Calculated properties

When the strontium chromium tungsten oxide Sr2CrWO6 [P2_1/c, No. 14] is calculated with r2SCAN+U, the energy of formation is -2.79 eV/atom.
We ran r2SCAN+U on the lithium manganese iron oxide Li3Mn2Fe3O8 [R-3m, No. 166] and found that its energy of formation is -1.92 eV/atom.
We ran DFT-r2SCAN on the scandium manganese zinc germanide ScMn6Zn2Ge4 [P6/mmm, No. 191] and found that its energy of formation is -0.19 eV/atom.
We ran DFT-r2SCAN on the rubidium lithium calcium antimonide RbLi4Ca2Sb3 [R-3m, No. 166] and found that its energy of formation is -0.90 eV/atom.
When Ca3PCl3 [Pm-3m, No. 221] is calculated with DFT-PBE, the energy of formation is -2.06 eV/atom.
We ran DFT-r2SCAN on Li4Cu6PS5 [P-6m2] and found that its energy of formation is -0.57 eV/atom.
When the lutetium yttrium iridium boride LuYIr8B8 [P-4m2, No. 115] is calculated with DFT-r2SCAN, the energy of formation is -0.54 eV/atom.
We ran DFT-r2SCAN on the zirconium cobalt boride ZrCo3B2 [P6/mmm, No. 191] (nonmagnetic calculation) and found that its energy of formation is -0.47 eV/atom.
When the manganese vanadium fluoride Mn2VF6 [P-31m, No. 162] is calculated with DFT-r2SCAN, the energy of formation is -2.90 eV/atom.
We ran DFT-r2SCAN on the protactinium manganese silicide PaMnSi2 [Pnma, No. 62] and found that its energy of formation is -0.54 eV/atom.
When Ca2TaN3 [Cc] is calculated with DFT-PBE, the energy of formation is -1.24 eV/atom.
We ran DFT-r2SCAN on CaMn(CO3)2 [R-3] and found that its energy of formation is -2.09 eV/atom.